HfIrTe [F-43m]
functional: rev-vdW-DF2
density: 12.56 g/cm³
energy above competing phases: 399 meV/atom
states at Fermi level: 1.83 per eV per atom

cubic rubidium perchlorate
functional: DFT-r2SCAN
density: 2.78 g/cm³
energy above competing phases: 53 meV/atom
cohesive energy: 2.94 eV/atom
experimental value: RbClO4 (Pnma): density 3.01 g/cm³

Mo2Ru5BeB2 [P4/mbm]
functional: DFT-r2SCAN
density: 10.26 g/cm³
energy above competing phases: -38 meV/atom
cohesive energy: 6.21 eV/atom
states at Fermi level: 0.41 per eV per atom

kotulskite (palladium monotelluride)
functional: DFT-r2SCAN
density: 8.94 g/cm³
energy above competing phases: 23 meV/atom
cohesive energy: 3.54 eV/atom
states at Fermi level: 0.53 per eV per atom
experimental value: density 9.18 g/cm³ (kotulskite, nickeline type), cohesive energy 626 kJ/mol (heats of formation)

barium cadmium diphosphate [P-1]
functional: r2SCAN+rVV10
density: 4.79 g/cm³
energy above competing phases: -23 meV/atom
cohesive energy: 5.42 eV/atom

zirconium chloronitride [R-3m]
functional: r2SCAN+D4
density: 4.45 g/cm³
energy above competing phases: -189 meV/atom

LiMg<sub>3</sub>Au<sub>4</sub>Ge<sub>4</sub> [I-42m], NSP calculation
functional: DFT-r2SCAN
density: 8.27 g/cm³
cohesive energy: 3.33 eV/atom
states at Fermi level: 0.332 per eV per atom

Ti<sub>2</sub>CS MAX phase
functional: DFT-r2SCAN
density: 4.66 g/cm³
cohesive energy: 6.41 eV/atom
states at Fermi level: 0.24 per eV per atom
experimental value: density 4.62 g/cm³ (211 MAX phase)

BaPdH<sub>2</sub> [P4/mbm]
functional: DFT-PBEsol
density: 6.71 g/cm³
states at Fermi level: 0.12 per eV per atom

InSiTe3 [R-3]
functional: r2SCAN+rVV10
density: 5.58 g/cm³
energy above competing phases: -52 meV/atom
cohesive energy: 3.29 eV/atom

ZnSeS<sub>2</sub> [Ama2]
functional: DFT-r2SCAN
density: 3.71 g/cm³
energy above competing phases: 155 meV/atom
cohesive energy: 2.81 eV/atom

Li3IrAl2 [R3m]
functional: DFT-r2SCAN
density: 4.62 g/cm³
energy above competing phases: 57 meV/atom
cohesive energy: 3.64 eV/atom
states at Fermi level: 0.28 per eV per atom

KAg [Fm-3m]
functional: r2SCAN+rVV10
density: 3.10 g/cm³
cohesive energy: 1.75 eV/atom

NaAuSe [Pnma]
functional: r2SCAN+rVV10
density: 6.68 g/cm³
energy above competing phases: 14 meV/atom
cohesive energy: 3.23 eV/atom

NaInTeSe [Fmmm]
functional: r2SCAN+rVV10
density: 5.09 g/cm³
cohesive energy: 3.08 eV/atom

orthorhombic TiRbF5 [Pmma, no. 51]
functional: DFT-r2SCAN
density: 3.53 g/cm³
energy above competing phases: 45 meV/atom
cohesive energy: 4.96 eV/atom

rubidium azide [P4/mmm]
functional: r2SCAN+rVV10
density: 2.80 g/cm³
cohesive energy: 4.02 eV/atom
experimental value: RbN3 (tetragonal F5_2, I4/mcm): density 2.787 g/cm³

Ba<sub>2</sub>GaSbO<sub>6</sub> [Fm-3m]
functional: DFT-r2SCAN
density: 7.13 g/cm³
energy above competing phases: -16 meV/atom
cohesive energy: 5.07 eV/atom

potassium iodate [R3c]
functional: r2SCAN+rVV10
density: 4.16 g/cm³
energy above competing phases: -97 meV/atom
cohesive energy: 3.23 eV/atom
experimental value: KIO3 (P1): density 3930 kg/m³ (305 K)

rock-salt strontium monoxide
functional: optB86b-vdW
density: 5.03 g/cm³
energy above competing phases: -812 meV/atom
experimental value: density 4.99 g/cm³ (rock salt, 300 K, X-ray density)

Cs<sub>4</sub>ZrTe<sub>3</sub>Se [Pnma]
functional: DFT-r2SCAN
density: 4.02 g/cm³
energy above competing phases: -9 meV/atom
cohesive energy: 3.36 eV/atom

NaVWO<sub>6</sub> [Cm]
functional: DFT-r2SCAN
density: 5.08 g/cm³
energy above competing phases: 14 meV/atom
cohesive energy: 5.82 eV/atom

Ti<sub>4</sub>AgC<sub>2</sub>I [P-6m2]
functional: r2SCAN+rVV10
density: 6.24 g/cm³
cohesive energy: 5.46 eV/atom
states at Fermi level: 0.635 per eV per atom

ordered Rb<sub>0.75</sub>Na<sub>0.25</sub>TaO<sub>3</sub> [Amm2], NSP calculation
functional: DFT-r2SCAN
density: 7.64 g/cm³
cohesive energy: 6.30 eV/atom